InFe3O6 (R3, no. 146) | PBEsol | length of lattice vector a: 5.118 Å | length of lattice vector c: 13.80 Å | volumetric mass density: 6.019 g/cc | average nearest-neighbor distance ⟨dNN⟩: 1.938 Å
MgTiO3 (P4mm), at 10 GPa | HSEsol | calculated direct band gap: 4.828 eV [expt.: MgTiO3 (geikielite, R-3) at ambient pressure: band gap = 3.7 eV]
BaSrHfTiO6 (F-43m), -2.25% biaxial strain in the (001) plane | mBJ | calculated E_gap: 3.64 eV
Ga2AlP3 (P3m1), +2% uniaxial strain along [0001], other dimensions held | GW (G₀W₀@PBE) | calculated E_gap: 2.16 eV
PbSnBr4, freestanding sheet | HSE06@PBE | electron affinity χ: 4.09 eV
germanium telluride (Ibam, no. 72) | r2SCAN+rVV10 | formation energy: 0.11 eV/atom [expt.: GeTe (R3m): formation enthalpy = -7.8 kcal/mol (298 K)]
Ni3Cu3Al2 (R-3m, no. 166), in the unit cell of Ni3Cu3Sn2 | r2SCAN | electronic density of states near the Fermi level (within about 0.2 eV): 0.527 states/eV per atom
PtPdSnSi (Pmc2_1, no. 26), -1.5% equibiaxial strain in (010) | PBEsol | length of lattice vector a: 3.648 Å | cell length b: 6.542 Å | length of lattice vector c: 5.685 Å | volumetric mass density: 10.97 g/cc | average nearest-neighbor distance ⟨dNN⟩: 2.455 Å | d_min(Pt–first shell): 2.473 Å
ordered Hf0.5Ti0.5O2 (P2_1/m, no. 11), pressure: 6 GPa | PBE (remark: doubtful) | electron effective mass m*: 3.03 m0
Ti3NiSi8 (Pm-3m, no. 221) | vdW-DF-C09 | min. optical phonon freq. at Γ (imag. as negative): -79.00 cm-1
LiZnGa2 (P2/m) | r2SCAN | volumetric mass density: 5.671 g/cc | average nearest-neighbor distance ⟨dNN⟩: 2.665 Å | length of lattice vector a: 4.583 Å | length of lattice vector c: 7.348 Å | angle β between the conventional lattice vectors a and c: 101.0 deg | average nearest-neighbor distance at the 12-coordinate Zn site: 2.804 Å
HfSnO4 (P-4m2, no. 115) | SevenNet-0 (machine-learned potential) | volume: 11.7 Å³/atom